SevenNet-0 (machine-learned potential) predicts that orthorhombic InAlAsP (Pmm2) has an E_form of -0.4 eV per atom. PET-MAD-S 1.6 (machine-learned potential) gives tetragonal silver titanium sulfide Ag4TiS4 (I-42m) an E_form of -0.6 eV per atom. PW91 gives monoclinic Ga3AlP2SbAs (Pm) (2 + 2 superlattice) (remark: doubtful: it includes the strain energy of another functional's geometry) an E_form of -0.3 eV per atom. SevenNet-l3i5 (machine-learned potential) gives rhombohedral scandium indium gallium oxide ScInGa2O6 (R3) (1 + 1 superlattice) an E_form of -2.2 eV per atom. r²SCAN predicts that cubic Th-Bi compound ThBi3 (Pm-3m) has an E_form of -0.4 eV per atom. MS2 predicts that a freestanding sheet of GeSb2S4 (remark: doubtful: it includes the strain energy of another functional's geometry) has an E_form of -0.2 eV per atom. GGA-PBE predicts that hexagonal LaGe2 (lanthanum digermanide) (P6/mmm) (remark: doubtful: it includes the strain energy of another functional's geometry) has an E_form of -0.6 eV per atom. RPBE gives orthorhombic manganese iron tungsten silicide MnFeW2Si4 (Pmc2_1) (2 + 2 superlattice) (remark: doubtful: it includes the strain energy of another functional's geometry) an E_form of 0.0 eV per atom.